DFT results

Crystal	Theory	Shortest film–substrate distance [angstrom]	Dipole-induced potential shift at the interface [eV]
WC (101̄0) (P6̄m2)/LiC (011) (Immm) interface, lattice match 2	r2SCAN+rVV10	2.30	1.09
Fm-3m Al(100) on P21/c La2SiO5(010), fit 4	r2SCAN+rVV10	1.79	1.61